First-principles data

PBEsol run on Hf2Ta (P-3m1) finished: calculated band gap = 0.0 eV
PBE0@PBE run on YLuO3 (P63/mmc) finished: calculated band gap = 5.9 eV